First-principles data

According to r2SCAN+rVV10, Sn2GeO6 (P42/mnm) has a bulk modulus B of 226 GPa.